First-principles data

Compound	Symmetry	Theory	Result	experiment
La2SnSe5	Pbam	r2SCAN+rVV10	density 6.44 g/cm³; energy above competing phases -14 meV/atom; cohesive energy 4.85 eV/atom; states at Fermi level 0.05 per eV per atom	La2SnSe5 (tetragonal): density 6.23 g/cm³
Sb$_4$SiTe$_7$	P$\bar{3}$m1	optB86b-vdW	density 6.26 g/cm³; energy above competing phases 40 meV/atom	-